[r2SCAN+U] KBaCuO3(111) surface [#61]: ionisation energy = 3.17 eV
[r2SCAN] CdIn3Sn2 [P4/mmm]: ΔEf = 0.09 eV per atom
[r2SCAN+rVV10] TaRe5Te8(100) surface [#1]: specific surface energy = 0.40 J m-2
[r2SCAN] NaPtRhO4(101) surface [#74]: specific surface energy = 1.52 J m-2
[r2SCAN] ReN3 [#59]: net magnetic moment μ = 0.00 μ_B/atom
[r2SCAN] Nb6IrAl [Pm-3], (110) surface: specific surface energy = 2.73 J m-2
[HSE06] aluminum orthoborate [#15]: calculated direct band gap = 8.53 eV
[r2SCAN] CsSnBi [Cmc21]: κL along the highest-κ direction at 300 K (r2SCAN, BTE) = 1.19 W/mK
[r2SCAN] sodium antimony disulfide [#166]: bulk modulus K = 47 GPa
[r2SCAN] LiNi4O5 [#12]: electronic DOS g(EF) = 0.482 per eV per atom
[r2SCAN+U] ThV(BO3)2 [R-3]: elastic shear modulus = 46 GPa, Young modulus = 124 GPa
[HSE06] TlInSe2 [R-3m]: calculated direct band gap = 1.07 eV; vs experiment: TlInSe2 (TlSe type, I4/mcm): smallest direct gap = 1.36 eV (single crystal, forbidden direct transition, extrapolated to zero pressure, optical absorption)
[r2SCAN] Mg6CBi2 [#225]: ΔEf = -0.14 eV per atom
[r2SCAN+rVV10] CH2O2F2·HF [#4]: calculated bandgap = 7.87 eV
[perturbation theory (r2SCAN)] Co3RhSn3Ge3Te6 [#148], temperature: 300, bands: hse06, carriers: electrons, doping: 19: clamped-ion permittivity ε∞ used for AMSET transport calculations = 21.6
[Boltzmann equation in PET-MAD, on a structure that the potential relaxed and DFT didn't, with K's mass set to 204.4] K2BiSc5Te10 [#12], temperature: 300, mass of: K, mass: 204.4: relative coherence contribution to the lattice thermal conductivity at 300 K (BTE, machine-learned potential, mass of one element modified) = 16.83 %, relative contribution of four-phonon processes to the scattering of heat-carrying modes at 300 K, from the Boltzmann transport equation with a machine-learned potential and one element's atomic mass modified = 14.3 %, phonon mean free path at 50% cumulative lattice thermal conductivity at 300 K (BTE, machine-learning potential, one element's mass changed) = 11.1 nm, a-axis lattice thermal conductivity at 300 K (BTE, machine-learned potential, atomic mass of one element modified) = 0.40 W/mK, κph,b (300 K, BTE with an ML potential, modified mass for one atomic species) = 1.18 W/mK, lattice thermal conductivity along the c axis at 300 K (BTE, machine-learning potential) with the atomic mass of one element changed = 0.62 W/mK
[Meep, on r2SCAN] ReRuOsB6 [P-3m1]: extinction ratio of the wire grid at 248 nm = 39.4 dB, transmission of the wire grid at 248 nm = 42 %
[r2SCAN+rVV10] Te7S2 [#5]: elastic shear modulus = 13 GPa, Young modulus = 34 GPa
[G₀W₀@r2SCAN] Ti4Zn2N [Fd-3m]: τe at 2 eV (G₀W₀) = 3.8 fs, λ_IMFP of electrons at an energy of 2 eV (G0W0) = 0.6 nm, λ_IMFP of electrons at an energy of 5 eV (G0W0) = 0.2 nm, inelastic lifetime τ of 2 eV holes in the G0W0 approximation = 2.9 fs, hole IMFP at 2 eV (G0W0) = 0.5 nm
[r2SCAN] InGa2N3 [P61]: ΔEf = -0.42 eV per atom
[r2SCAN+rVV10] Cs2ZnSnTe4 [Cc]: ρ = 4.88 g/cc, decomposition energy ΔEd (compound minus competing phases) = -9 meV/atom, cohesive energy Ec = 2.89 eV per atom
[r2SCAN+rVV10] InSbS4 [#10]: ΔEf = -0.40 eV per atom
[r2SCAN] ZnAu2O2 [#139]: ρ = 8.00 g/cc, cohesive energy Ec = 3.32 eV per atom
[phonons at Γ and the response to a field (r2SCAN+rVV10)] Ag3TaSe4 [P-43m], temperature: 900, carriers: electrons, doping: 19: static dielectric constant used in AMSET = 5.5, effective polar phonon frequency in energy units = 23 meV